First-principles data

Fe5Si (P-3m1, trigonal), (0001) plane strained biaxially by -1%
functional: r2SCAN+rVV10
remark: doubtful
E_strain: 3.022 meV per atom
mean in-plane stress σ∥ (positive = tensile): -4.327 GPa

Ag3PSe4 (Pmn21, orthorhombic), (100) plane strained biaxially by +0.8%
functional: PET-OMat-S+D3(BJ) (machine-learned potential)
E_strain: 0.706 meV per atom
mean in-plane stress σ∥ (positive = tensile): 0.589 GPa

In3Ga3P5As (P3m1), -2% uniaxial strain along [1-100]
functional: PET-MAD-S 1.6 (machine-learned potential)
E_strain: 2.772 meV per atom
tension-positive uniaxial stress: -1.927 GPa

HfTi2PtSe8 (P2/m, monoclinic), strained +1.2% in shear between [100] and [010]
functional: r2SCAN+rVV10
E_strain: 0.441 meV per atom
tangential stress: 0.499 GPa

CoAu5 (P4/mmm, tetragonal), (001) plane strained biaxially by -0.75%
functional: MACE-MPA-0 (machine-learned potential)
E_strain: 0.460 meV per atom
mean in-plane stress σ∥ (positive = tensile): -0.600 GPa

Ag5Cu3 (P2/m, monoclinic), (001) plane strained biaxially by -0.8%
functional: PET-OMAD-S (machine-learned potential)
E_strain: 0.885 meV per atom
mean in-plane stress σ∥ (positive = tensile): -1.188 GPa

Cu4ZnHgSn2Se6Te2 (Cm), +3% uniaxial strain along [010]
functional: DFT (PBEsol)
E_strain: 3.745 meV per atom
tension-positive uniaxial stress: 1.663 GPa

Ca2SnO4 (calcium orthostannate) (Pbam, orthorhombic), (010) plane strained biaxially by +3%
functional: PBEsol+D3(BJ)
E_strain: 16.20 meV per atom
mean in-plane stress σ∥ (positive = tensile): 6.447 GPa

ZrMo3S8 (Imm2, orthorhombic), (010) plane strained biaxially by +2%
functional: GFN1-xTB (tight binding)
remark: doubtful: it relaxed to a cell whose proportions differ from the given one's by over 8%
E_strain: 7.941 meV per atom
mean in-plane stress σ∥ (positive = tensile): 3.287 GPa

Ta7Mo (I4/mmm, tetragonal), +1.5% equibiaxial strain in (001), other strain components zero
functional: PET-OMat-S (machine-learned potential)
E_strain: 9.892 meV per atom
mean in-plane stress σ∥ (positive = tensile): 5.722 GPa

PbZn3SSe3 (Pmm2, orthorhombic), uniaxial strain ∥ [010]: +1.5%
functional: r2SCAN meta-GGA
E_strain: 0.411 meV per atom
tension-positive uniaxial stress: 0.327 GPa

CdHgZn2Te4 (Cm), +1% biaxial strain in the (001) plane
functional: Stillinger-Weber (force field)
E_strain: 1.385 meV per atom
mean in-plane stress σ∥ (positive = tensile): 0.710 GPa